DFT results

hybrid DFT (HSE06) predicts that the In-Ni pair (In_Si–Ni_i) in Si (charge 0, spin 1/2, about Cs symmetry, nucleus: Ni with 5 Si at 2.27 to 2.37 Å and 1 In at 2.53 Å, part of the defect and with the most spin) (remark: transition-metal guests' couplings missed their lab check; the orbital term is left out, and may be large) has a b(⁶¹Ni) (A∥ = a_iso + 2b) of 42.9 MHz.